DFT results

single Ca atom on unsupported monolayer hexagonal BN with a six-atom ring hole passivated by 6 H, one per rim atom; RPBE on r2SCAN+rVV10 geometries (remark: the same calculation in r2SCAN+rVV10 missed its lab check); binding energy (at its deepest site, against the free atom, positive if bound): -0.18 eV; energy relative to the free atom (at the transition state for passing through): 1.65 eV; energy relative to an adatom on the pristine sheet (at its deepest site): 0.08 eV; energy relative to an adatom on the pristine sheet (at the transition state for passing through): 1.55 eV
aqueous [Ru(NH₂OH)(H₂O)₅]³⁺ ion, octahedral, doublet, ligand bound by 1 amine N, protonated at O on N; ligand, in any protonation state: hydroxylamine; ωB97M-V/SMD//B3LYP-D4 with no outer waters; Wiberg bond order from Ru to the ligand's amine N: 0.48; lowest Wiberg bond order from Ru to water: 0.29; highest Wiberg bond order from Ru to water: 0.41
vitreous SiO₂, one H2O molecule; r2SCAN on r2SCAN+rVV10 geometries (remark: the same calculation in r2SCAN+rVV10 missed its lab check on average over such films; a learned potential made the glass; in some cells what the saddle joins is unconfirmed, or the barrier is only a lower bound for its path, or the gas only turns or shifts at the saddle, or one of the path's saddles is unconfirmed, so the barrier may be too low, or the top is approximate, as no saddle converged, or a lower path may be missing); barrier to permeation (highest point of the easiest path through the glass, relative to the free gas, median over 5 cells): 0.31 eV; barrier to diffusion (highest point of the easiest path through the glass, relative to the lowest site, median over 5 cells): 0.63 eV
3C-SiC (space group F-43m), Ga on Si's site, charge -1, no free-carrier scattering, 1e20 defects/cm³; PBEsol (partly with r2SCAN force constants) + T-matrix and Boltzmann transport (remark: the same calculation in r2SCAN missed its lab check on dopants that give free carriers; may not be converged in the phonon mesh); lattice thermal conductivity at 300 K (with only the defect's mass change): 257 W/(m K)